## 4H-SiC, Rh_i, 4H polytype, charge 0, spin 1/2, about C1 symmetry, nucleus: Si with 4 C at 1.85 to 2.03 Å and 1 Rh at 2.26 Å, 1.97 Å from the atom with the most spin
DD-PBE0 on HSE06 geometries results
remark: the isotropic part lacks core polarization
²⁹Si isotropic hyperfine coupling constant: 18.3 MHz
b(²⁹Si) (A∥ = a + 2b): 0.42 MHz

## diamond cubic Si in Fd-3m, no. 227, Se_Si-Se_Si complex, charge +1, spin 1/2, about D3d symmetry, nucleus: Si with 4 Si at 2.35 to 2.36 Å, 3.86 Å from the atom with the most spin, mean of 6 alike
r²SCAN on HSE06 geometries results
remark: probably depends on the cell's size; sensitive to the k-mesh; the isotropic part lacks core polarization
²⁹Si isotropic hyperfine coupling constant: -13.9 MHz
b(²⁹Si) (A∥ = a + 2b): -0.50 MHz